Computed values

With TM, we obtain for Si-site Bi (9-fold site) in Pd6LaSi4 [P-6m2] (1 of 12 replaced) a D(E) averaged from about 0.4 eV below to about 0.4 eV above EF of 0.468 states/eV per atom.
Calculations on Ta-site Nb in Ni3Ta [Pm-3n] (1 of 8 replaced) with v2-sregTM yield a D(E) averaged from about 0.4 eV below to about 0.4 eV above EF of 0.869 states/eV per atom.
Calculations on Sr2MgRh4As3 [C222] with LDA yield a D(E) averaged from about 0.4 eV below to about 0.4 eV above EF of 0.560 states/eV per atom.
With HSE06, we obtain for Hf4Ti2CN5 [P3m1] a D(E) averaged from about 0.4 eV below to about 0.4 eV above EF of 0.240 states/eV per atom.
Calculations on CuPd7As2 [I4/mmm] with MS-B86bl yield a D(E) averaged from about 0.4 eV below to about 0.4 eV above EF of 0.494 states/eV per atom.
Calculations on Au-site vanadium (next to 9 Au and 3 Sn) in ζ′-SnAu5 (1 of 20 replaced) with r²SCAN yield a D(E) averaged from about 0.4 eV below to about 0.4 eV above EF of 0.364 states/eV per atom, a near-EF spin polarization of 20.04 %, a M_tot per cell of 3.207 Bohr magnetons and a maximum spin magnetic moment on a single atom of 2.800 Bohr magnetons.
With BLYP, we obtain for Sr3NbTi2O9 [Cmmm] a D(E) averaged from about 0.4 eV below to about 0.4 eV above EF of 0.189 states/eV per atom.
With LDA, we obtain for Sb substituting for S (site 7 of 7) in Ta2W2S7Se [Cm] (1 in 21) a D(E) averaged from about 0.4 eV below to about 0.4 eV above EF of 0.361 states/eV per atom.
With HSE06, we obtain for Sn2Ni3Sb2 [P1] a D(E) averaged from about 0.4 eV below to about 0.4 eV above EF of 0.322 states/eV per atom.
Calculations on Se-site S (site 1 of 2) in Sc3SbSe2 [C2/c] (1 of 12 replaced) with HSE06 yield a D(E) averaged from about 0.4 eV below to about 0.4 eV above EF of 0.370 states/eV per atom.
With HSE06, we obtain for Al-site Hg (site 2 of 2) in D022 Al3V [I4/mmm] (1 of 27 replaced) a D(E) averaged from about 0.4 eV below to about 0.4 eV above EF of 0.247 states/eV per atom.
Calculations on neutral interstitial Ar in Zn2AgMgSe4 [I-42m] (cell size N_atoms = 32) with HSE06 (remark: doubtful: the cells may differ in a second way, such as a distortion that only some of them made, so their differences needn't come from the stated change) yield a D(E) averaged from about 0.4 eV below to about 0.4 eV above EF of 0.298 states/eV per atom.